Simulation summary

1. Sr₂RhPtN in P4/mmm: DFT-r2SCAN electronic density of states N(E_F) with SO coupling 0.19 per eV per atom